DFT results

* HgZn4STe4 in R3m, rhombohedral, +0.5% [1-100] uniaxial strain: PET-MAD-S 1.6 (machine-learned potential) lowest zone-center optical phonon frequency (negative if imaginary) 21.87 cm-1
* Ga4SnSb2Te in I-42m, tetragonal, under an applied pressure of 2 GPa: DFT-PBEsol lowest zone-center optical phonon frequency (negative if imaginary) 42.48 cm-1